DFT results

the Σ11 (110) twist grain boundary in fcc Al was studied in r2SCAN meta-GGA (remark: this method missed its lab check), where its grain boundary energy equals 0.691 J/m² and its excess volume per area equals 0.44 Å.
Within rev-vdW-DF2//r2SCAN+rVV10, the reaction Mo(MeCp)(CO)2(NO) → C8H6MoNO3* + H* (by C-H scission; Mo(MeCp)(CO)2(NO) = dicarbonyl(methylcyclopentadienyl)(nitrosyl)molybdenum) on bare (111) face of copper (0.88 nm² cell) (remark: not checked against measurements) is found to have a reaction energy (from the separated reactants to the adsorbed products) of -0.25 eV.
The reaction ScCl* + F* + HCl(g) → ScCl2* + HF(g) at a top Sc atom (originally bonded to 5 F) on (100) ScF3 at the fivefold site (1.62 nm² cell) was studied in RPBE//r2SCAN+rVV10 (remark: not checked against measurements; a state may be metastable), where its reaction energy of the ligand's uptake equals 0.78 eV.
Within ωB97M-V//PBE0-D3(BJ), the gas-phase reaction SiMe3Cl → SiMe3 + Cl is found to have a bond dissociation enthalpy at 298 K of 501.9 kJ/mol, a Gibbs energy of reaction at 298 K and 1 bar of 460 kJ/mol, a Gibbs energy of reaction at 500 K and 1 bar of 432 kJ/mol and a Gibbs energy of reaction at 700 K and 1 bar of 404 kJ/mol.
Within DFT-LDA, polar orthorhombic (Pca21) Hf0.75Zr0.25O2 with Sc on 6.25% of the cation sites and compensating vacancies on 1.56% of the O sites (stress-free, one quasi-random Hf23Zr7Sc2O63 cell) (remark: not checked against measurements) is found to have a mean optical permittivity of 5.19.
ZrO2 in the tetragonal P42/nmc structure with Y replacing 6.25% of the cations, charge-balanced by vacancies on 1.56% of the O sites (clamped to the polar phase's (001) plane at -1% biaxial strain, in its own lowest orientation, one quasi-random Zr30Y2O63 cell) was studied in r2SCAN+rVV10 (remark: not checked against measurements), where its mean optical permittivity equals 5.02.
Within ωB97X-D3(BJ), the transition state of the gas-phase reaction MoO2Br2 + SiH3NHSiH3 → MoO2(N(SiH3)2)Br + HBr (singlet path; second reactant: a molecular model of an imide bridge; surface modeled: silicon nitride) is found to have a Mo-Br distance (breaking bond) of 3.12 Å, a Mo-Br Mayer bond order (breaking bond) of 0.35, a H-N distance (breaking bond) of 1.45 Å, a H-N Mayer bond order (breaking bond) of 0.20, a Mo-N distance (forming bond) of 2.02 Å and a Mo-N Mayer bond order (forming bond) of 0.73.
A C atom (in C4H12NSi; bonded to 3 H and N; one of 2 alike) of the adsorbed product of the step SiMe2(NMe2)2 → SiMe2(NMe2)* + NMe2* on clean TiN(100) (coverage 0.86 per nm²) was studied in r2SCAN ΔSCF on r2SCAN+rVV10 geometries (remark: not checked against measurements; the product may have lower forms; the hole is probably overscreened in this small cell), where its core-level C 1s binding-energy shift (relative to C bonded to 3 H and N in gaseous SiMe2(NMe2)2, after adding the adsorbate-free surface's work function) equals -1.80 eV and its final-state (screening) part of the C 1s shift (relative to C bonded to 3 H and N in gaseous SiMe2(NMe2)2, after adding the adsorbate-free surface's work function) equals -1.95 eV.
an isolated neutral Cr–Cs atom pair (lowest electronic state found, relative to the separate atoms) was studied in scalar-relativistic CCSD(T) (remark: not checked against measurements), where its interaction energy (1.8 Å apart) equals 7.856 eV and its interaction energy (2 Å apart) equals 3.641 eV.
Within TASK, a Si dangling bond (backed by two Si and one O) with P in place of the Si near the interface of HfO2 on Si(001) (0.5 Å into the Si from interface 1, the upper (001) face of Si against HfO2) (remark: one site in one model; shallow levels aren't counted) is found to have a stable charge with the Fermi level at the VBM of Si of 0.00 e and a stable charge with the Fermi level at the CBM of Si of -2 e.
A surface Al atom (bonded to 3 O, and to Br of the adsorbate; 0.5 Å above the adsorbate-free surface's top heavy atom) beside reacted HBr (split into Br (on Al) and H (on O)) on pristine (0001) facet of α-phase Al2O3 (coverage 0.73 per nm²) was studied in HSE06 ΔSCF on r2SCAN+rVV10 geometries (remark: its lab check passed, but had no case like this; other products may be lower), where its core-level Al 2p3/2 binding-energy shift (relative to the substrate's own line) equals 0.06 eV.
An In atom (bonded to 6 O; 2.81 Å from the defect) at interstitial H (charge -1; as a hydroxyl; nearest metals Zn at 2.4 Å, In at 2.7 Å, In at 2.8 Å, Zn at 2.9 Å and In at 2.9 Å) in a-InGaZnO4 (low density, 4.75 g/cc) was studied in r2SCAN meta-GGA (remark: not checked against measurements; a learned potential made the glass; metals trap two of the electrons, and in HSE06 such forms are almost never as stable as charge +1; includes a lasting rearrangement of the glass; without the cell's charged background, about 0.2 eV higher per unit of positive charge; with the core hole its sign may differ), where its initial-state In 1s binding-energy shift (relative to its element's mean in the defect-free film) equals -0.05 eV and its initial-state In 1s binding-energy shift (relative to the same atom without the defect) equals 0.14 eV.
Within HSE06 at r2SCAN's lattice, a complex of an interstitial hydrogen atom and zirconium-site aluminum in HfZrO4 (Pc, No. 7) (polar orthorhombic phase, Hf and Zr in alternate (001) planes, charge -2, C1 symmetry, local vibrational mode: the 3rd highest of 3) is found to have a harmonic wavenumber (96-site cell, one k-point) of 1131 cm-1.
Within r2SCAN with spin–orbit coupling, B2 LiHg (r2SCAN structure) is found to have a product ρλ of resistivity and mean free path (constant mean free path) of 9.46 ×10⁻¹⁶ Ω m².
Ti(cyclo[CCHCHCHCH]) adsorbed on Si-terminated C49-TiSi2(021) (axes a < c < b) was studied in optB88-vdW//rev-vdW-DF2 (remark: the same calculation in rev-vdW-DF2 missed its lab check), where its formation energy (against Ti(s), CH4(g) and H2(g)) equals 3.62 eV.
Within PBE0-D3(BJ), gaseous [InBr]2 is found to have a In-Br distance (centre to ligand) of 2.835 Å, an intrinsic atomic orbital charge on the central In of 0.36 e, a Bader charge on the central In of 0.67 e and a distance between the two central atoms of 4.129 Å.